Simulation summary

formula  symmetry  functional  calculated lowest direct band-gap energy E_dir [eV]  reciprocal of the direction-averaged inverse hole effective mass [m0]  G_H [GPa]  E_VRH [GPa]  Poisson's ratio (Voigt–Reuss–Hill average)  polycrystalline longitudinal sound velocity [km/s]
monoclinic Br2 Cd1 O2 Pb1 Sr1  Cm  HSEsol  3.785  1.441  19.09  49.66  0.301  3.249